Calculated properties

We ran ωB97M-V//ωB97X-D3(BJ) on the gas-phase electron-impact dissociative ionization e + Rh(CO)(N2) → Rh(CO)⁺ + N2 + 2e (remark: not checked against measurements) and found that its thermochemical reaction threshold ΔE(0 K) is 8.40 eV.
When the gas-phase electron-impact dissociative ionization e + C2H6 → C2H5⁺ + H + 2e (parent molecule: ethane) is calculated with r2SCAN-D4//ωB97X-D3(BJ), the thermochemical reaction threshold ΔE(0 K) is 12.33 eV.
We ran B2GP-PLYP-D3(BJ)//ωB97X-D3(BJ) on the gas-phase ion-pair formation e⁻ + AlPhCl → AlPh⁺ + Cl⁻ + e⁻ (remark: not checked against measurements) and found that its thermochemical reaction threshold ΔE(0 K) is 7.58 eV.
When the gas-phase ion-pair formation e⁻ + C2H3F → CHF=CH⁺ (rearranged) + H⁻ + e⁻ (parent molecule: fluoroethylene) is calculated with r2SCAN-D4//ωB97X-D3(BJ) (remark: not checked against measurements), the thermochemical reaction threshold ΔE(0 K) is 12.73 eV.
When the gas-phase dissociative electron attachment e⁻ + HfCl3(NMe2) → HfCl2(NMe2)⁻ + Cl is calculated with CCSD(T)//ωB97X-D3(BJ) (remark: not checked against measurements), the thermochemical reaction threshold ΔE(0 K) is 4.30 eV.
We ran B2GP-PLYP-D3(BJ)//ωB97X-D3(BJ) on the dissociative attachment process e + WH3 → H + WH2⁻ in the gas phase (remark: not checked against measurements) and found that its thermochemical reaction threshold ΔE(0 K) is 2.22 eV.
We ran B2GP-PLYP-D3(BJ)//ωB97X-D3(BJ) on the gas-phase dissociative electron attachment e⁻ + V(O)Me2 → V(O)Me + CH3⁻ (remark: not checked against measurements) and found that its thermochemical reaction threshold ΔE(0 K) is 2.68 eV.
We ran PBE0-D3(BJ)//ωB97X-D3(BJ) on the process e⁻ + CH3CF2CH3 → CH3CF2 + CH3⁻ (dissociative attachment, gas phase) (parent molecule: 2,2-difluoropropane) (remark: not checked against measurements) and found that its thermochemical reaction threshold ΔE(0 K) is 3.97 eV.
We ran r2SCAN-D4//ωB97X-D3(BJ) on dissociative electron capture by gaseous ZrCl3(NSi2H6) to give ZrCl2(NSi2H6) + Cl⁻ (remark: not checked against measurements) and found that its thermochemical reaction threshold ΔE(0 K) is 1.45 eV.
When the gas-phase ion-pair formation e⁻ + Co(NMe2)2 → Co(NMe2)⁺ + NMe2⁻ + e⁻ is calculated with PBE0-D3(BJ)//ωB97X-D3(BJ) (remark: not checked against measurements), the thermochemical reaction threshold ΔE(0 K) is 9.15 eV.
We ran B2GP-PLYP-D3(BJ)//ωB97X-D3(BJ) on the gas-phase dissociative electron attachment e⁻ + TeOBr2 → TeBr2 + O⁻ (remark: not checked against measurements) and found that its thermochemical reaction threshold ΔE(0 K) is 2.20 eV.
We ran r2SCAN-D4//ωB97X-D3(BJ) on the gas-phase ion-pair formation e⁻ + SiMe(OMe) → SiMe⁺ + OCH3⁻ + e⁻ (remark: not checked against measurements) and found that its thermochemical reaction threshold ΔE(0 K) is 10.25 eV.
We ran CCSD(T)//ωB97X-D3(BJ) on the gas-phase dissociative electron attachment e⁻ + GaF3(CO) → GaF2(CO) + F⁻ (remark: not checked against measurements) and found that its thermochemical reaction threshold ΔE(0 K) is 2.21 eV.
We ran PBE0-D3(BJ)//ωB97X-D3(BJ) on the gas-phase dissociative electron attachment e⁻ + Mo(EtCp)2H → Mo(EtCp)2⁻ + H (remark: not checked against measurements) and found that its thermochemical reaction threshold ΔE(0 K) is 2.08 eV.
We ran PBE0-D3(BJ)//ωB97X-D3(BJ) on dissociative electron capture by gaseous CHF2 to give CHF + F⁻ (remark: not checked against measurements) and found that its thermochemical reaction threshold ΔE(0 K) is 1.88 eV.
When F⁺ fragment ion production via e⁻ + CF3OCHF2 → CF3OCHF + F⁺ + 2e⁻ in the gas phase (parent molecule: difluoromethyl trifluoromethyl ether) is calculated with CCSD(T)//ωB97X-D3(BJ), the thermochemical reaction threshold ΔE(0 K) is 22.60 eV.
We ran ωB97M-V//ωB97X-D3(BJ) on the gas-phase dissociative electron attachment e⁻ + Hf(NMe2)3(OH) → Hf(NMe2)3 + OH⁻ (remark: not checked against measurements) and found that its thermochemical reaction threshold ΔE(0 K) is 4.14 eV.
When the gas-phase dissociative electron attachment e⁻ + CuCp(SMe2) → Cu(SMe2) + Cp⁻ is calculated with r2SCAN-D4//ωB97X-D3(BJ) (remark: not checked against measurements), the thermochemical reaction threshold ΔE(0 K) is 1.70 eV.
We ran CCSD(T)//ωB97X-D3(BJ) on the gas-phase ion-pair formation e⁻ + ZrO(OH)2 → Zr(OH)2⁺ + O⁻ + e⁻ (remark: not checked against measurements) and found that its thermochemical reaction threshold ΔE(0 K) is 12.36 eV.
When the gas-phase dissociative electron attachment e⁻ + GeCl3(acac) → GeCl3 + acac⁻ (acac: acetylacetonato) is calculated with r2SCAN-D4//ωB97X-D3(BJ) (remark: not checked against measurements), the thermochemical reaction threshold ΔE(0 K) is 0.14 eV.
We ran PBE0-D3(BJ)//ωB97X-D3(BJ) on the gas-phase dissociative ionization e⁻ + ZnMe(CF3) → ZnMe + CF3⁺ + 2 e⁻ (remark: not checked against measurements) and found that its thermochemical reaction threshold ΔE(0 K) is 12.11 eV.
We ran PBE0-D3(BJ)//ωB97X-D3(BJ) on dissociative electron capture by gaseous AsFBr to give AsBr + F⁻ (remark: not checked against measurements) and found that its thermochemical reaction threshold ΔE(0 K) is 1.01 eV.
When the gas-phase dipolar dissociation e⁻ + MoF5(NH2) → MoF5⁻ + NH2⁺ + e⁻ is calculated with PBE0-D3(BJ)//ωB97X-D3(BJ) (remark: not checked against measurements), the thermochemical reaction threshold ΔE(0 K) is 10.04 eV.
We ran PBE0-D3(BJ)//ωB97X-D3(BJ) on dissociative electron capture by gaseous RuO2Cl2 to give RuO2Cl + Cl⁻ (remark: not checked against measurements) and found that its thermochemical reaction threshold ΔE(0 K) is -1.16 eV.
When ion-pair production in the gas phase (e + SiH2(CF3) → SiH2⁺ + CF3⁻ + e) is calculated with B2GP-PLYP-D3(BJ)//ωB97X-D3(BJ) (remark: not checked against measurements), the thermochemical reaction threshold ΔE(0 K) is 9.88 eV.
We ran ωB97M-V//ωB97X-D3(BJ) on the gas-phase dissociative electron attachment e⁻ + YCl2(NHMe) → YCl2 + NHMe⁻ (remark: not checked against measurements) and found that its thermochemical reaction threshold ΔE(0 K) is 3.65 eV.
We ran CCSD(T)//ωB97X-D3(BJ) on S⁺ fragment ion production via e⁻ + MoS2 → MoS + S⁺ + 2e⁻ in the gas phase (remark: not checked against measurements; some of this molecule's thresholds have a large triples correction) and found that its thermochemical reaction threshold ΔE(0 K) is 14.97 eV.
When the gas-phase dissociative ionization e⁻ + AlMe(OH2) → AlMe⁺ + H2O + 2 e⁻ is calculated with ωB97M-V//ωB97X-D3(BJ) (remark: not checked against measurements), the thermochemical reaction threshold ΔE(0 K) is 8.02 eV.
We ran ωB97M-V//ωB97X-D3(BJ) on the gas-phase dissociative ionization e⁻ + NiHI → NiI + H⁺ + 2 e⁻ (remark: not checked against measurements) and found that its thermochemical reaction threshold ΔE(0 K) is 15.57 eV.
When the gas-phase dissociative electron attachment e⁻ + SbEt3 → SbEt2 + C2H5⁻ is calculated with r2SCAN-D4//ωB97X-D3(BJ) (remark: not checked against measurements), the thermochemical reaction threshold ΔE(0 K) is 2.56 eV.
When the gas-phase ion-pair formation e⁻ + TaF5(NH3) → TaF4(NH3)⁺ + F⁻ + e⁻ is calculated with r2SCAN-D4//ωB97X-D3(BJ) (remark: not checked against measurements), the thermochemical reaction threshold ΔE(0 K) is 9.46 eV.
When the gas-phase dissociative electron attachment e⁻ + Zn(OH)(hfac) → Zn(OH) + hfac⁻ (hfac: hexafluoroacetylacetonato) is calculated with r2SCAN-D4//ωB97X-D3(BJ) (remark: not checked against measurements), the thermochemical reaction threshold ΔE(0 K) is 0.18 eV.